crystal, symmetry, system, lab value, method, remark, result
PdPt5Ge2Si, "Pm, monoclinic", -, -, GGA-PBEsol, doubtful: it includes the strain energy of another functional's geometry, formation energy per atom -0.49 eV atom⁻¹
ordered Hf0.5Zr0.5C, "R-3m, rhombohedral", -2% isotropic strain within the (0001) plane, -, GGA-PBEsol, -, unit-cell parameter a 3.214 angstrom; unit cell dimension c 16.25 angstrom; D_calc 10.07 g/cm3; ⟨d_NN⟩ 2.292 angstrom; distance from carbon to the closest atom in its first coordination shell 2.286 angstrom; maximum distance from C to its first-shell neighbors 2.309 angstrom
BiPdCe, "F-43m, cubic", -, -, r²SCAN, -, largest atomic spin magnetic moment 0.972 μB
ordered PtGe0.5Si0.5, "Pmc21, orthorhombic", -, -, LDA, doubtful: it includes the strain energy of another functional's geometry, formation energy per atom -0.61 eV atom⁻¹
Ir2Pd, I4/mmm, -1.5% uniaxial strain along [001], -, GGA-PBE, -, atomic volume 14.7 Å^3/atom
3C-SiC, "F-43m, cubic", -, "smallest direct gap = 6.0 eV (cubic, 300 K)", GFN1-xTB (tight binding), -, "calculated direct gap E_g,dir 3.830 eV"
W2Se3S, -, "sheet, +2% biaxial strain in its plane", -, GFN1-xTB (tight binding), without LO-TO splitting, highest Γ-point phonon frequency 392 cm-1
ZnMg5Se6, "Cmmm, orthorhombic", -, -, GGA-PBEsol, -, hole effective mass (harmonic mean over directions) 0.475 m0